Simulation summary

slab model of the orthorhombic Pca21 ZrO₂ (111) surface (free-standing, 3 cation layers), polar axis c, with 4 H2O taken up on each face per 46 Å² cell; r2SCAN+rVV10 (remark: not checked against measurements); effective coordination number in cation layer 1 (counted from the polarization's positive face) 6.4; effective coordination number in cation layer 2 (counted from the polarization's positive face) 6.4; effective coordination number in cation layer 3 (counted from the polarization's positive face) 6.5